Simulation summary

When In3Ga2Sn3 [P-1] is calculated with r2SCAN meta-GGA, the σ_abs/V for a small spherical nanoparticle in water at λ = 400–700 nm is 5.9 μm²/μm³ and the σ_abs/V for a small spherical nanoparticle in water at λ = 700–1350 nm is 1.6 μm²/μm³.
When Ag5In2Sn [I4/mmm] is calculated with r2SCAN meta-GGA, the σ_abs/V for a small spherical nanoparticle in water at λ = 400–700 nm is 12 μm²/μm³ and the σ_abs/V for a small spherical nanoparticle in water at λ = 700–1350 nm is 2.5 μm²/μm³.